At the r2SCAN+rVV10 level, the band of the skeletal bend at CH bonded to two C and Hf (mixed with the skeletal bend at C bonded to three C and Hf; Hf-C stretch of C bonded to three C and Hf; the 3rd highest in wavenumber of 3 such; 2 modes per cell) at the reacting site after the step O-H* + Hf(MeCp)2Me(OMe) → O-Hf(MeCp)2Me* + MeOH on hydroxylated (101) face of α-cristobalite SiO₂ with 4.9 OH nm⁻² present as single silanols (1.6 nm² supercell) (remark: not checked against measurements; the product may have lower forms) shows an infrared intensity (per cell, field normal to the surface) of 1.6 km/mol.